DFT results

- (010) monoclinic Sc2CoSi2 surface [C2/m], d_slab = 5.9 Å: HSE density of states within about 0.2 eV of the Fermi level 0.502 states/eV per atom
- (100) orthorhombic Ni3Cu2Ga surface [Cmmm], d_slab = 5.5 Å: HSE (remark: doubtful: it includes the strain energy of another functional's geometry) surface energy 1.78 J/m²
- (110) orthorhombic Rb3TaSe2Po2 surface [Fmm2], d_slab = 12.7 Å: r²SCAN surface energy 0.18 J/m²
- rhombohedral Sc2Pd4ZnIn [R-3m]: PET-OMAD-S (machine-learned potential) formation energy -0.82 eV per atom
- (10-10) hexagonal Ba2Ag3In6 surface [P-62m], d_slab = 14.9 Å: HSE density of states within about 0.2 eV of the Fermi level 0.303 states/eV per atom
- orthorhombic Mg6Pd5Sn [Immm]: GGA-PBEsol elastic Debye temperature 297.9 K
- triclinic In4Ga3Te6Se [P-1], neutral antisite selenium on the indium sublattice (next to 1 Se and 5 Te), 28-atom supercell, referenced to the pure elements: PET-OMAD-S (machine-learned potential) formation energy 0.82 eV
- InAu2Sb [R-3m], (11-20) surface, 8.3 Å film: GGA-PBEsol surface energy 0.58 J/m²
- (101) tetragonal La3V2N6 surface [I4/mmm], d_slab = 7.6 Å: r²SCAN work function 2.97 eV
- (100) tetragonal NiAu2In surface [I4/mmm], d_slab = 4.0 Å: r²SCAN surface energy 0.90 J/m²
- monoclinic ScBiSb2Se6 [Cm]: rVV10 formation energy -0.63 eV per atom
- cubic Cs2CaMnF6 [Fm-3m], neutral vacancy on the cesium sublattice, 30-atom host supercell: LDA net spin moment of the cell 14 μB, largest spin moment on one atom 4.762 μB
- tetragonal hafnium germanate (HfGeO4) [I4_1/a], bromine-for-oxygen substitution, substituted fraction x = 1/16: HSE lattice constant a 4.988 Å, lattice constant c 10.77 Å, mean distance from the doped site to its nearest neighbour 2.443 Å, change in volume per atom 8.080 %
- tetragonal TaCu2Al [P4mm]: SevenNet-l3i5 (machine-learned potential) volume 14.5 Å³ per atom
- Pd8SnAs2 [P-1]: r²SCAN density of states within about 0.4 eV of the Fermi level 0.380 states/eV per atom
- tetragonal Ti2RuNi2Al5 [P4/mmm]: r2SCAN+rVV10 (remark: doubtful: it includes the strain energy of another functional's geometry) formation energy -0.59 eV per atom
- monoclinic Pt7Ag5 [P2/m], neutral antisite silver on the platinum sublattice (next to 5 Ag and 7 Pt), 24-atom host supercell: GGA-PBEsol density of states within about 0.4 eV of the Fermi level 0.781 states/eV per atom
- ZrZn [Pm-3m], Cu substituting for Zn, 1 in 16: SG4 (remark: doubtful: it includes the strain energy of another functional's geometry) substitution energy 0.46 eV
- tetragonal Pt2AuCu5 [I4/mmm], neutral vacancy on the platinum sublattice, 32-atom host supercell: r²SCAN mean outward shift of the defect site's first shell of neighbours -0.043 Å, largest shift of a host atom 0.105 Å
- cinnabar-type mercury(II) selenide [P3_221], germanium-for-mercury substitution, substituted fraction x = 1/12: MACE-MPA-0 (machine-learned potential) (remark: doubtful: it includes the strain energy of another functional's geometry) substitution energy 0.11 eV
- CaTlI3 [P21/m], sheet, 2 layers: HISS+SOC electron affinity 2.69 eV
- TiNbW4N6 [Pmm2], P substituting for N (site 1 of 4), 1 in 12: HSE03+SOC density of states within about 0.4 eV of the Fermi level 0.353 states/eV per atom
- (11-20) trigonal Hf3NbAl2C2 surface [P3m1], d_slab = 4.8 Å: GGA-PBEsol work function 3.72 eV
- tetragonal Mg4La5Al [P4/mmm], neutral antisite aluminum on the magnesium sublattice (14-fold site), 40-atom supercell, referenced to the pure elements: HSE (remark: doubtful: it includes the strain energy of another functional's geometry) formation energy -0.58 eV